Calculated properties

a-La₂O₃, Ga_La / HSE06 hybrid DFT (remark: this method missed its lab check; a learned potential made the glass) / standard deviation over sites of the vertical level above valence band (charge -1 to 0): 0.27 eV / standard deviation over sites of the vertical level above valence band (charge -1 to -2): 0.18 eV / standard deviation over sites of the vertical level above valence band (charge -2 to -1): 0.12 eV